Computed values

[optB88-vdW] NiCoV2Si2 in P-4m2, No. 115, ε_biax = -0.5% in the (001) plane (remark: doubtful): magnetic moment = 0.10 μ_B/atom
[SCAN] IrCa3O6 in Fm-3m, No. 225: volume = 13.3 Å³/atom
[LC-ωPBE] WMnPb2O6 in P2_1/c, No. 14 (remark: not the ground state; doubtful): largest on-site spin moment = 4.430 μB
[MEAM (force field)] NiCoFe5 in R3m, No. 160, +4.5% (10-10) biaxial strain, out-of-plane dimension fixed: E_strain = 51.99 meV/atom, average of the two in-plane principal stresses (tension taken as positive) = 14.15 GPa